Calculated properties

Hf5AlSiC3 in R3m, #160 by SevenNet-0 (machine-learned potential) → formation energy per atom -0.84 eV per atom
MnPtNi6 in P4/mmm, #123 by PBE → formation energy per atom -0.08 eV per atom
SrPb2TeO6 in Fm-3m by PBE → formation energy per atom -1.42 eV per atom
RuCoNi2 in F-43m by PET-OMat-S (machine-learned potential) → formation energy per atom 0.22 eV per atom
PdZr3Ni2Si3 in P3m1, #156 by SevenNet-0 (machine-learned potential) → formation energy per atom -0.52 eV per atom
RuAl2 in I4/mmm, #139 by TPSS (remark: doubtful: it includes the strain energy of another functional's geometry) → formation energy per atom -0.68 eV per atom
HfTa3C2N2 in P3m1, #156 by LDA (remark: doubtful: it includes the strain energy of another functional's geometry) → formation energy per atom -0.86 eV per atom
MgZnO2 in P4mm, #99 by PBEsol → formation energy per atom -2.11 eV per atom
HfZr2GeO8 in P2/m, #10 by MACE-MPA-0 (machine-learned potential) → formation energy per atom -2.91 eV per atom
NaScZn4As4 in P2/m, #10 by PW91 (remark: doubtful: it includes the strain energy of another functional's geometry) → formation energy per atom -0.47 eV per atom
LiAuS in P6_3/mmc, #194 by PET-MAD-S 1.6 (machine-learned potential) → formation energy per atom -0.58 eV per atom
HfTi2N3 in P-3m1, #164 by MACE-MPA-0 (machine-learned potential) → formation energy per atom -1.78 eV per atom
CoCrS2Br2, 2D sheet by PBEsol → formation energy per atom -0.64 eV per atom
ErCrFe11 in Imm2, #44 by PBE → formation energy per atom -0.03 eV per atom
SnPbO2 in Cm by rev-vdW-DF2 → formation energy per atom -1.28 eV per atom
InAlTe3 in P6_3/mmc, #194 by PBEsol (remark: doubtful: it includes the strain energy of another functional's geometry) → formation energy per atom -0.15 eV per atom
KCuH2O2 in Amm2 by PBE → formation energy per atom -0.68 eV per atom
KRbBi2F8 in P2/m, #10 by SevenNet-0+D3(BJ) (machine-learned potential) → formation energy per atom -2.62 eV per atom
WTiN in Pmn2_1, #31 by LDA (remark: doubtful: it includes the strain energy of another functional's geometry) → formation energy per atom -1.27 eV per atom
Sr2HfZrO6 in I4/m, #87 by PBE (remark: doubtful: it includes the strain energy of another functional's geometry) → formation energy per atom -3.33 eV per atom
LuAl2GaO6 in R3, #146 by PBE+D3(BJ) → formation energy per atom -2.82 eV per atom
Ba3In2O3S3 in Imm2, #44 by PBE+D3 → formation energy per atom -1.90 eV per atom
Mg4CdTe5 in R3m, #160 by PBE → formation energy per atom -0.79 eV per atom
FeNi2 in Fd-3m, #227 by LDA → formation energy per atom 0.17 eV per atom
Rb2Zn3GeAs4 in C222, #21 by PET-OMat-S (machine-learned potential) → formation energy per atom -0.32 eV per atom
monoclinic HfO2 by PBE → formation energy per atom -3.62 eV per atom [measured: formation enthalpy -1117.6 kJ/mol (monoclinic, 298 K, combustion calorimetry)]
Ge5SiN8 in Pm, #6 by PET-MAD-S 1.6 (machine-learned potential) → formation energy per atom -0.37 eV per atom
FeCoNi2B2 in Fmm2, #42 by PBEsol → formation energy per atom -0.31 eV per atom
Tl2ClBr in P4/mmm, #123 by WC → formation energy per atom -1.05 eV per atom
BaSrHf2O6 in P4/mmm, #123 by PBE → formation energy per atom -3.38 eV per atom
K2NiGeO4 in Pc by PBE+U → formation energy per atom -1.86 eV per atom
TaWRu in P3m1, #156 by PBEsol (remark: doubtful: it includes the strain energy of another functional's geometry) → formation energy per atom 0.17 eV per atom